Simulation summary

Task: estimate the DFT-PBEsol result for rhombohedral Sc5Al2N7 in R-3m ((0001) biaxial strain, ε = +1.5%).
Answer: average volume per atom 10.6 Å^3/atom

Task: estimate the revPBE0 result for monoclinic ZnCd3SSeTe2 in Cm.
Answer: computed Eg 2.09 eV

Q: What does r2SCAN-L give for Ba3Lu2S6 in I4/mmm?
A: The formation energy per atom is -2.29 eV per atom.

Q: What does DFT-r2SCAN give for tetragonal V3WRu2 in P4/mmm?
A: The bulk resistivity at room temperature is 61.4 μΩ·cm.

Task: estimate the AM05 result for orthorhombic TaMoSi in Ima2.
Answer: density of states N(E) averaged over approximately EF ± 0.2 eV 0.796 states/eV per atom

Q: What does PET-OMAD-S (machine-learned potential) give for monoclinic V2Al3 in C2/m (+2% [001] uniaxial strain)?
A: The minimum optical phonon frequency ω_min at the Γ point (imaginary modes negative) is 191.8 cm-1.

Q: What does r2SCAN+SOC give for orthorhombic Ca2RhCuGa in Imm2 (pressure: 0.5 GPa)?
A: The average volume per atom is 20.4 Å^3/atom.

Q: What does HSEsol give for rhombohedral SnB2TiS6 in R-3 ((0001) biaxial strain, ε = -0.5%)?
A: The computed smallest valence-to-conduction band gap at the same k-point is 0.997 eV, the E(ε) − E(0) is 0.369 meV/atom and the average in-plane stress (tensile positive) is -0.588 GPa.

Q: What does TM give for zincblende zinc oxide (+3% [001] uniaxial strain)?
A: The E(ε) − E(0) is 1.595 meV/atom and the applied uniaxial stress (σ > 0 for tension) is 1.660 GPa.

Task: estimate the DFT-r2SCAN result for monoclinic BaSr3Ca4Sn4 in Pm.
Answer: direction-averaged hole mass mh (harmonic mean) 0.398 m_e, highest Γ-point phonon frequency of the simulation cell 184.6 cm-1 and alloy formation enthalpy from the Pnma parent compounds BaCaSn and SrCaSn 3.017 meV/atom

Q: What does DFT-r2SCAN give for orthorhombic RbKAu2SeS in Amm2?
A: The first-shell S bond distance (max.) is 2.319 Å.

Q: What does HSE06+D3 give for tetragonal Bi2OS2 in P4/nmm (remark: without LO-TO splitting)?
A: The highest optical phonon frequency at Γ is 497 cm-1.